transition-state theory on HSE06-D3(BJ)//r2SCAN+rVV10 predicts that the reaction O-[C4H12NSi]* + HfI4 → O-HfI3* + [C4H12NSi]I at a full inhibitor layer of bis(dimethylamino)dimethylsilane (bound by SiMe2(NMe2)2 + H* → SiC4H12N* + C2H7N; 2.1 per nm²), less one molecule per cell, on non-crystalline SiO2 with 4.1 surface OH groups per square nanometer (1.45 nm² surface unit cell, gas-phase pressure of 10 Pa) (remark: not checked against measurements; one patch of a glass that a learned potential made; the reference layer relaxed to a lower form; the slab has a lower form; with estimated vibrations) has a log10(k/s⁻¹) from the adsorbed state at 250 °C of -4.2.
transition-state theory on optB88-vdW//r2SCAN+rVV10 predicts that the reaction Ru(EtCp)(dmpd) → Ru(EtCp)* + dmpd* (Ru(EtCp)(dmpd) = (2,4-dimethylpentadienyl)(ethylcyclopentadienyl)ruthenium) at a full inhibitor layer of butanethiol (bound by BuSH → C4H9S* + ½ H2; 5.6 per nm²) on clean (100) surface of TiN (1.78 nm² surface unit cell, gas-phase pressure of 10 Pa) (remark: not checked against measurements; a surface atom is drawn up, over an unknown barrier; from a constrained structure, not a true saddle; its electronic state is in doubt; the inhibitors move aside, over an unknown barrier; the reference layer relaxed to a lower form; the top may be a constrained point on the way into the layer; with estimated vibrations) has a log10(k/s⁻¹) from the adsorbed state at 250 °C of -65.2.
transition-state theory on rev-vdW-DF2//r2SCAN+rVV10 predicts that the reaction Hf(NMe2)4 → C8H23HfN4* + H* (by C-H scission; Hf(NMe2)4 = tetrakis(dimethylamido)hafnium) at a full inhibitor layer of aniline (bound by aniline → C6H6N* + ½ H2; 2.6 per nm²) on clean Mo(110) surface (1.54 nm² surface unit cell, gas-phase pressure of 10 Pa) (remark: not checked against measurements; with estimated vibrations) has a log10(k/s⁻¹) from the adsorbed state at 250 °C of -5.1.
transition-state theory on ωB97M-V//r2SCAN+rVV10 predicts that the reaction [C4H9S]* + Hf(MeCp)2Me(OMe) → Me* + [C4H9S]Hf(MeCp)2(OMe) (Hf(MeCp)2Me(OMe) = methoxo(methyl)bis(methylcyclopentadienyl)hafnium) at a full inhibitor layer of butanethiol (bound by BuSH + OH* → C4H9S* + H2O; 3.3 per nm²), less one molecule per cell, on non-crystalline HfO2 with 6.7 surface OH groups per square nanometer (1.19 nm² surface unit cell, gas-phase pressure of 10 Pa) (remark: not checked against measurements; one patch of a glass that a learned potential made; with estimated vibrations) has a log10(k/s⁻¹) from the adsorbed state at 250 °C of -2.3.
transition-state theory on ωB97M-V//r2SCAN+rVV10 gives the reaction Mo(CO)6 → MoC6O6(NH2)* (in which the surface's Si-N bond parts, with what it took from the surface in brackets) at a full inhibitor layer of methanesulfonic acid (bound by MeSO3H + NH2* → CH3SO3* + NH3; 3.4 per nm²), less one molecule per cell, on NH2/NH-terminated amorphous Si3N4 (4.3 NH2/nm², 4.3 NH/nm²) (1.16 nm² surface unit cell, gas-phase pressure of 10 Pa) (remark: not checked against measurements; its edge-sharing tetrahedra may be unusually reactive; one patch of a glass that a learned potential made; the slab has a lower form; with estimated vibrations) a log10(k/s⁻¹) from the adsorbed state at 250 °C of -9.1.
transition-state theory on optB88-vdW//r2SCAN+rVV10 gives the reaction [C2H3O2]* + Mo(NtBu)2(NMe2)2 → NMe2* + [C2H3O2]Mo(NtBu)2(NMe2)* (Mo(NtBu)2(NMe2)2 = bis(tert-butylimido)bis(dimethylamido)molybdenum) at a full inhibitor layer of acetic acid (bound by AcOH → C2H3O2* + ½ H2; 7.4 per nm²), less one molecule per cell, on clean W(110) surface (1.48 nm² surface unit cell, gas-phase pressure of 10 Pa) (remark: not checked against measurements; from a constrained structure, not a true saddle; with estimated vibrations) a log10(k/s⁻¹) from the adsorbed state at 250 °C of -37.9.
transition-state theory on rev-vdW-DF2//r2SCAN+rVV10 predicts that the reaction [C6H15O3Si]* + HfCp(NMe2)3 → NMe2* + [C6H15O3Si]Hf(C5H5)(NMe2)2* (HfCp(NMe2)3 = (cyclopentadienyl)tris(dimethylamido)hafnium) at a full inhibitor layer of trimethoxy(propyl)silane (bound by Si(nPr)(OMe)3 → SiC6H15O3* + ½ H2; 1.9 per nm²) on bare Ru(0001) (1.57 nm² cell, gas at 10 Pa) (remark: not checked against measurements; an unconfirmed saddle; with estimated vibrations) has a log10(k/s⁻¹) from the adsorbed state at 250 °C of -15.5.
transition-state theory on HSE06-D3(BJ)//r2SCAN+rVV10 predicts that the reaction O-H* + AlMe2(OiPr) → O-AlMe2* + iPrOH (AlMe2(OiPr) = isopropoxodimethylaluminium) at a full inhibitor layer of aniline (bound by aniline + OH* → C6H6N* + H2O; 4.5 per nm²), less one molecule per cell, on non-crystalline Al2O3 with 7.2 surface OH groups per square nanometer (1.11 nm² surface unit cell, gas-phase pressure of 10 Pa) (remark: not checked against measurements; an unconfirmed saddle; one patch of a glass that a learned potential made; the slab has a lower form; with estimated vibrations) has a log10(k/s⁻¹) from the adsorbed state at 250 °C of 4.6.
transition-state theory on rev-vdW-DF2//r2SCAN+rVV10 predicts that the reaction O-H* + Ru(EtCp)(NC4H4) → O-Ru(NC4H4)* + EtCpH (Ru(EtCp)(NC4H4) = (ethylcyclopentadienyl)(pyrrolyl)ruthenium) on hydroxylated monoclinic ZrO2(-111), with 4.5 bridging OH per nm² (1.33 nm² cell, gas at 10 Pa) (remark: this method missed its lab check on sticking probabilities; a higher saddle may lie on the way; with estimated vibrations) has a log10(k/s⁻¹) from the adsorbed state at 250 °C of -3.3.
transition-state theory on optB88-vdW//r2SCAN+rVV10 gives the reaction O-H* + Ru(EtCp)2 → O-Ru(EtCp)* + EtCpH (Ru(EtCp)2 = bis(ethylcyclopentadienyl)ruthenium) at a full inhibitor layer of aniline (bound by aniline + OH* → C6H6N* + H2O; 2.7 per nm²) on non-crystalline TiO2 with 4.1 surface OH groups per square nanometer (1.46 nm² surface unit cell, gas-phase pressure of 10 Pa) (remark: not checked against measurements; one patch of a glass that a learned potential made; with estimated vibrations) a log10(k/s⁻¹) from the adsorbed state at 250 °C of -10.8.
transition-state theory on rev-vdW-DF2//r2SCAN+rVV10 predicts that the reaction Ru(dmbd)(CO)3 → Ru(CO)3* + dmbd* (Ru(dmbd)(CO)3 = tricarbonyl(2,3-dimethylbutadiene)ruthenium) at a full inhibitor layer of pyridine (bound by pyridine → C5H4N* + ½ H2; 4.7 per nm²) on clean Cu(111) surface (1.48 nm² surface unit cell, gas-phase pressure of 10 Pa) (remark: not checked against measurements; a surface atom is drawn up, over an unknown barrier; from a constrained structure, not a true saddle; with estimated vibrations) has a log10(k/s⁻¹) from the adsorbed state at 250 °C of -23.2.